DFT results

With RPBE on rescaled r²SCAN geometries, we obtain for Cl trapped at a vacancy of Al in AlTi (space group P4/mmm, tetragonal) (remark: not checked against measurements; run without spin, though r2SCAN would give the crystal moments) a common logarithm of the vacancy content per matrix atom that puts half of the Cl in Cl–vacancy complexes at 100 °C of -44.7, a common logarithm of the vacancy content per matrix atom that puts half of the Cl in Cl–vacancy complexes at 400 °C of -25.2 and a common logarithm of the vacancy content per matrix atom that puts half of the Cl in Cl–vacancy complexes at 800 °C of -16.1. With PBEsol on rescaled r²SCAN geometries, we obtain for Cl trapped at a vacancy of O in RuO₂ (space group P4₂/mnm, tetragonal) (remark: not checked against measurements; run without spin, though r2SCAN would give the crystal moments) a common logarithm of the vacancy content per matrix atom that puts half of the Cl in Cl–vacancy complexes at 100 °C of -83.1, a common logarithm of the vacancy content per matrix atom that puts half of the Cl in Cl–vacancy complexes at 400 °C of -46.0 and a common logarithm of the vacancy content per matrix atom that puts half of the Cl in Cl–vacancy complexes at 800 °C of -28.8.